{"compound": "Sc₃Y₃C₂", "space_group": "C2/m, monoclinic", "system": "C2/m ordering, 61% unlike pairs", "method": "TM", "DOS within ~0.2 eV of EF [states/eV per atom]": 1.200}
{"compound": "PtFe₄Hf", "space_group": "F4̄3m, cubic", "system": "UUDD spin arrangement", "method": "BEEF-vdW", "DOS within ~0.2 eV of EF [states/eV per atom]": 1.518, "highest spin magnetic moment among all atomic sites [μ_B]": 1.821, "relative energy ΔE (FM start = 0) [meV per Fe atom]": 245.1}
{"compound": "ZnNi₇", "space_group": "Fm3̄m, cubic", "method": "PBEsol+SOC", "DOS within ~0.2 eV of EF [states/eV per atom]": 1.255, "highest spin magnetic moment among all atomic sites [μ_B]": 0.455, "largest magnitude of the atomic orbital moment μL [μ_B]": 0.038}
{"compound": "MoP₂", "space_group": "Cmc2₁, orthorhombic", "system": "uniaxial strain ε = -1.5% along [100]", "method": "GGA-PBEsol", "DOS within ~0.2 eV of EF [states/eV per atom]": 0.158, "ΔE vs. the undeformed cell [meV per atom]": 2.958, "tension-positive uniaxial stress [GPa]": -4.395}
{"compound": "Cu₇Ti", "space_group": "P6̄m2, hexagonal", "method": "GGA-PBEsol", "DOS within ~0.2 eV of EF [states/eV per atom]": 0.535}
{"compound": "RhTi", "space_group": "P4/mmm, tetragonal", "system": "[100], [001] shear strain component = +4.5%", "method": "mBEEF", "DOS within ~0.2 eV of EF [states/eV per atom]": 1.057, "average Fermi velocity [10⁵ m/s]": 3.771, "ΔE vs. the undeformed cell [meV per atom]": 4.319, "shearing stress [GPa]": 2.329}
{"compound": "Al₆Ag₂CoRu", "space_group": "P3m1, trigonal", "system": "biaxially strained by -3.6% in the (101̄0) plane, cell otherwise fixed", "method": "HSE", "DOS within ~0.2 eV of EF [states/eV per atom]": 0.264, "ΔE vs. the undeformed cell [meV per atom]": 42.66, "half-trace of the in-plane stress tensor (compression negative) [GPa]": -13.06}
{"compound": "Pd2AuAgSn4", "space_group": "P-3m1", "method": "mBEEF", "DOS within ~0.2 eV of EF [states/eV per atom]": 0.355}
{"compound": "In₃BP₂Sb₂", "space_group": "Pm, monoclinic", "method": "MS1", "DOS within ~0.2 eV of EF [states/eV per atom]": 0.389}
{"compound": "ReRb₃H₆", "space_group": "Fm3̄m, cubic", "method": "SCAN+rVV10", "DOS within ~0.2 eV of EF [states/eV per atom]": 0.596, "spin polarization near the Fermi level [%]": -100, "highest spin magnetic moment among all atomic sites [μ_B]": 1.883}
{"compound": "Ga₂Ni₂Sr", "space_group": "P4/nmm, tetragonal", "method": "r²SCAN", "DOS within ~0.2 eV of EF [states/eV per atom]": 0.678, "total-energy difference E − E_I4/mmm [meV per atom]": 13.45}
{"compound": "Mn4Cu3Al", "space_group": "Immm", "method": "GGA-PBEsol", "DOS within ~0.2 eV of EF [states/eV per atom]": 0.835}
{"compound": "FeZr₂Si₂", "space_group": "C2/m, monoclinic", "system": "uniaxial strain ε = -1.5% along [001]", "method": "MS0", "DOS within ~0.2 eV of EF [states/eV per atom]": 0.428}
{"compound": "β-Cr2N", "space_group": "P-31m", "system": "+3% uniaxial strain along [1-100]", "method": "WC", "DOS within ~0.2 eV of EF [states/eV per atom]": 1.013}
{"compound": "GaPd₂", "space_group": "C2/m, monoclinic", "method": "HISS", "DOS within ~0.2 eV of EF [states/eV per atom]": 0.232}
{"compound": "PbFeCu", "space_group": "P4/nmm, tetragonal", "system": "cell parameters taken from CuFeSb", "method": "GGA-PBEsol", "DOS within ~0.2 eV of EF [states/eV per atom]": 0.649, "spin polarization near the Fermi level [%]": -32.94, "highest spin magnetic moment among all atomic sites [μ_B]": 2.185, "M_orb for the most magnetic atomic species [μ_B]": 0.052}